rev-vdW-DF2//r2SCAN+rVV10 predicts that the etch step (*O)Si(CH3)3 + H2O(g) → (*O)Si(CH3)2(OH) + CH4(g) (H2O replacing CH3) on trimethylsilylated α-cristobalite SiO2(101) with 2.4 OSiMe3 and 2.4 OH per nm² (cell area 1.63 nm²) (remark: not checked against measurements) has a reactant adsorption energy before reaction (negative means binding) of -0.74 eV, a reaction energy from the separated reactants to the separated products of -1.58 eV and an E(adsorbed products) − E(separated reactants) of -1.45 eV.